crystal  symmetry  system  functional  remark  result
ZrSiO4  I41/amd  V_Si, charge -3, spin 1/2, about Cs symmetry, nucleus: O with 2 Zr at 2.06 to 2.15 Å and 1 O at 2.23 Å, with the most spin  DD-PBE0 on HSE06 geometries  this charge is never the stable one  ¹⁷O hyperfine coupling (Axx + Ayy + Azz)/3 -64.4 MHz; axial component of the ¹⁷O hyperfine tensor, (A∥ − A_iso)/2 -131 MHz; CQ(¹⁷O) -14.8 MHz; spin density integrated over the atom's Voronoi cell 0.878 electrons
ferroelectric LiNbO3  R3c  Mg on Li's site, with the pure elements as reservoirs  r2SCAN with HSE06 band edges  not checked against measurements  midgap formation energy -2.11 eV; lowest-formation-energy charge state at midgap 1 e